Compound  Symmetry  Functional  net spin moment [μB per atom]
K2TiHF7  P2_1/m  r2SCAN+U+rVV10  0.00
Li5Ba3Cu2  P4/mbm  r2SCAN  0.00